DFT results

B3N (space group Cmmm, orthorhombic) by optPBE-vdW -> formation energy from the elements 0.46 eV/atom
PbMgZnSe3 (space group P3m1) by LDA (remark: doubtful: it includes the strain energy of another functional's geometry) -> formation energy from the elements -0.65 eV/atom